DFT (r2SCAN) predicts that an O atom (bonded to 4 Zn; 3.89 Å from the defect) at interstitial H (charge -1; as H on metal; nearest metals In at 1.8 Å, Ga at 2.4 Å, Zn at 2.6 Å, Zn at 2.7 Å and Ga at 3.3 Å) in amorphous indium gallium zinc oxide with an atomic ratio of In:Ga:Zn = 1:1:4 (remark: such values missed their lab check; a learned potential made the glass; usually not the lowest form at this charge) has a quadrupole coupling C_Q of ¹⁷O of 2.33 MHz and a field-gradient asymmetry η of 0.75. HSE06-D3(BJ)//r2SCAN+rVV10 with a CCSD(T) cluster correction gives the etch step (*O)SiF3 + H2S(g) → *OH + SiF3(SH)(g) (H2S breaking the last Si-O back bond; once the site has reacted with 2 HF) on a-SiO2 with 4.1 surface OH sites per nm² (surface Si with pre-reaction bonds to F of 1.56, 1.57 and 1.57 Å and to O of 1.60 Å, of which the 1.60 Å one breaks, lateral cell area 1.45 nm²) (remark: r2SCAN+rVV10 missed its lab check on barriers; one patch of a glass that a learned potential made; one site of one small amorphous model; the surface is metastable, as it has a lower form) an activation barrier (from the adsorbed state) of 1.85 eV, a transition-state energy (relative to the separated reactants) of 1.44 eV and a reverse barrier (from the adsorbed products) of 0.93 eV. ωB97M-V without VV10//ωB97X-D3(BJ) predicts that gaseous RuO2F2 (name: difluorodioxoruthenium) has a dipole moment of 1.95 D. RPBE//rev-vdW-DF2 predicts that AlCl* → Al* + Cl* on Cu(111) has an activation barrier from the adsorbed reactant of 1.37 eV and an energy of the transition state relative to the gas-phase reactant of -0.40 eV. r2SCAN-D4//ωB97X-D3(BJ) predicts that gaseous MeNO2 (name: nitromethane) (remark: not checked against measurements) has an anion vertical detachment energy of 0.95 eV. r2SCAN+rVV10 predicts that one H2O molecule in hydrogenated amorphous silicon carbonitride (a-SiCN:H, 39 at.% H, Si36N22C28H54 cell) (guest stationary in the most stable position of one cell, its centre 2.33 Å from the nearest atom of the empty glass, nearest guest–host pair H–N at 1.98 Å) (remark: the glass is a bond-switching model; for the intact gas, which may also react with the glass) has a harmonic wavenumber of the guest with the glass held still (7th highest mode) of 150 cm-1, a harmonic wavenumber of the guest with the glass held still (8th highest mode) of 120 cm-1 and a harmonic wavenumber of the guest with the glass held still (9th highest mode) of 100 cm-1. r2SCAN+rVV10 on rescaled r2SCAN geometries predicts that I migration by the interstitial mechanism in CuAl2 [I4/mcm] (on the way I takes a site of Al and pushes that atom out) (remark: not checked against measurements; the small cell strains the interstitial, raising its energy; the small cell strains the saddle, raising its energy; the whole cell distorts at a saddle, so it may depend much on the cell's size) has a migration barrier for diffusion in three dimensions (without zero-point energy) of 1.55 eV and a migration barrier for diffusion in three dimensions (with zero-point energy from r2SCAN) of 1.53 eV. DFT (r2SCAN) predicts that interstitial hydrogen in amorphous indium gallium zinc oxide (In:Ga:Zn = 2:1:2) (charge -1, H coordinated by Zn at 1.64 Å and In at 2.05 Å, nearest-neighbour O of H at 2.51 Å) (remark: a learned potential made the glass; this method's wavenumbers just missed their lab check) has a highest harmonic wavenumber of H of 1518 cm-1 and a Bader charge of H of -0.44 e.